rhombohedral Sr3ScCrO6 (R-3c, rhombohedral), point defect Cl_O, 1-in-24 replacement
functional: HSE06
remark: not the ground state
substitutional energy: 4.35 eV

β-WSi2, point defect Rh_Si, 1-in-18 replacement
functional: mBEEF
remark: doubtful: it includes the strain energy of another functional's geometry
substitutional energy: 0.01 eV

orthorhombic Fe3B4 (Immm, orthorhombic), point defect S_B (9-fold site), 1-in-20 replacement
functional: r2SCAN+rVV10
remark: doubtful: it includes the strain energy of another functional's geometry
substitutional energy: 3.02 eV

BeZn7Te8 (Amm2), Hg substituting for Zn (site 1 of 4), 1 in 14
functional: r2SCAN+D3(BJ)-ATM+SOC
remark: doubtful: it includes the strain energy of another functional's geometry
substitutional energy: 0.77 eV

Al2TeSe4 (I4/m), P substituting for Se, 1 in 16
functional: PBEsol
remark: doubtful
substitutional energy: 1.68 eV

TiMo3S2Te6 (Pm), V substituting for Mo (next to 2 S and 4 Te), 1 in 6
functional: r2SCAN+rVV10
remark: doubtful: it includes the strain energy of another functional's geometry
substitutional energy: -0.13 eV

rhombohedral Mo2CoNiSi2 (R3m, rhombohedral), point defect Zn_Si (4-fold site), 1-in-8 replacement
functional: r2SCAN+rVV10+SOC
remark: doubtful: it includes the strain energy of another functional's geometry
substitutional energy: 0.58 eV

hexagonal MnCo5Ge3 (P63/mcm, hexagonal), point defect Zn_Co (11-fold site), 1-in-20 replacement
functional: BEEF-vdW
remark: not the ground state; doubtful: it includes the strain energy of another functional's geometry
substitutional energy: 0.94 eV